DFT results

oxygen on Rh(111), after 300 L of O2 at 600 K was studied in kinetic Monte Carlo on r2SCAN (VASP), where its O_ads coverage equals 0.53 ML.
chemisorbed oxygen on Co(0001) dosed at 200 K with 30 L of O2 was studied in kinetic Monte Carlo on the mean of r2SCAN and BEEF-vdW (remark: a bulk oxide is more stable), where its O_ads coverage equals 0.36 ML.
Within kinetic Monte Carlo on the mean of r2SCAN and BEEF-vdW, oxygen on Ru_ML/Re(0001) exposed to 1000 L O2 at 250 K (remark: a saddle wasn't confirmed) is found to have an O_ads coverage of 0.73 ML.
Within kinetic Monte Carlo on BEEF-vdW (VASP, runs: 64), oxygen on a monolayer of Rh on Pt(111), after 1.34 L of O2 at 350 K is found to have an O_ads coverage of 0.29 ML.
O/Pt(111) at +2% strain after exposure to 1000 L of O2 at 250 K was studied in kinetic Monte Carlo on the mean of r2SCAN and BEEF-vdW, where its O_ads coverage equals 0.25 ML.
Within kinetic Monte Carlo on r2SCAN (VASP), chemisorbed oxygen on Mo(110) dosed at 300 K with 10 L of O2 is found to have an O_ads coverage of 0.25 ML.
Within kinetic Monte Carlo on the mean of r2SCAN and BEEF-vdW, oxygen on Mo_ML/W(110) exposed to 30 L O2 at 400 K is found to have an O_ads coverage of 0.79 ML.
Within kinetic Monte Carlo on the mean of r2SCAN and BEEF-vdW, chemisorbed oxygen on Pd(111) dosed at 300 K with 100 L of O2 is found to have an O_ads coverage of 0.19 ML.
Within kinetic Monte Carlo on BEEF-vdW (VASP), chemisorbed oxygen on Zr(0001) dosed at 300 K with 100 L of O2 is found to have an O_ads coverage of 1 ML.
oxygen on Rh_ML/Ru(0001) exposed to 100 L O2 at 300 K was studied in kinetic Monte Carlo on r2SCAN (VASP), where its O_ads coverage equals 0.34 ML.
Within kinetic Monte Carlo on the mean of r2SCAN and BEEF-vdW, chemisorbed oxygen on Ir(111) dosed at 450 K with 1 L of O2 is found to have an O_ads coverage of 0.09 ML.
Within kinetic Monte Carlo on BEEF-vdW (VASP), chemisorbed oxygen on Ti(0001) dosed at 450 K with 4.33 L of O2 is found to have an O_ads coverage of 0.48 ML.
Within kinetic Monte Carlo on r2SCAN (VASP), oxygen on W(110), after 17 L of O2 at 350 K is found to have an O_ads coverage of 0.34 ML.